DFT-HSE06 run on Fr2KHoCl6 (space group Fm-3m) (remark: 4f levels left out) finished: calculated E_g^dir = 6.41 eV, calculated band gap with SOC = 6.38 eV, calculated minimum direct band gap with spin-orbit coupling = 6.38 eV
DFT-HSE06 run on alpha-magnesium pyrovanadate finished: calculated E_g^dir = 4.80 eV, calculated band gap with SOC = 4.78 eV
DFT-HSE06 run on MgGeF6 (space group P312) finished: calculated E_g^dir = 8.68 eV, calculated band gap with SOC = 8.54 eV
DFT-HSE06 run on KCaSmBr6 (space group P-31c) (remark: 4f levels left out) finished: calculated E_g^dir = 5.60 eV
DFT-HSE06 run on K2Na2Sm4Nb2O13 (space group C2/c) (remark: 4f levels left out) finished: calculated E_g^dir = 5.53 eV
DFT-HSE06 run on K3In2I5 (space group C2/m) finished: calculated E_g^dir = 3.03 eV, calculated band gap with SOC = 2.89 eV, calculated minimum direct band gap with spin-orbit coupling = 2.94 eV
DFT-HSE06 run on RbTc(PO4)2 (space group C2/m) finished: calculated E_g^dir = 0.36 eV
DFT-HSE06 run on Rb6MgF8 (space group Fm-3m) finished: calculated E_g^dir = 6.86 eV, calculated band gap with SOC = 6.79 eV
r2SCAN+U run on Ac2NiCoO6 (space group R-3) finished: calculated E_g^dir = 1.02 eV, calculated band gap with SOC = 0.12 eV
DFT-HSE06 run on TlPbCeCl6 (space group P-31c) finished: calculated E_g^dir = 4.83 eV
DFT-HSE06 run on CsPrS2 (space group R-3m) (remark: 4f levels left out) finished: calculated E_g^dir = 3.39 eV
DFT-HSE06 run on Na3TlAt4 (space group Cmmm) finished: calculated E_g^dir = 3.32 eV, calculated band gap with SOC = 2.62 eV, calculated minimum direct band gap with spin-orbit coupling = 2.66 eV
DFT-r2SCAN run on LiNbOsGe (space group F-43m) finished: calculated E_g^dir = 1.68 eV, calculated band gap with SOC = 0.46 eV
DFT-HSE06 run on ZnH2P2O7 (space group C2/c) finished: calculated E_g^dir = 7.31 eV, calculated band gap with SOC = 7.29 eV
DFT-HSE06 run on Y2MgVO6 (space group R-3) finished: calculated E_g^dir = 2.92 eV
DFT-HSE06 run on RbMn3FeO8 (space group Cm) finished: calculated E_g^dir = 2.68 eV